Computed values

ScAsS3 (P2_1/m, monoclinic) / HSE06 / theoretical minimum direct band gap: 1.08 eV
zinc hafnium nitride (ZnHfN2) (Pna2_1, orthorhombic), (010)-oriented surface / r2SCAN / specific surface energy: 1.80 J/m^2
Si8BC8P (P3m1) / HSE06 (remark: or more) / HSE06-calculated hole mass mh along the highest-mass direction: 50 m0
potassium manganese iron oxide (KMn2FeO6) (C2/m, monoclinic), (001)-oriented surface / r2SCAN+U (remark: may be polar) / specific surface energy: 0.93 J/m^2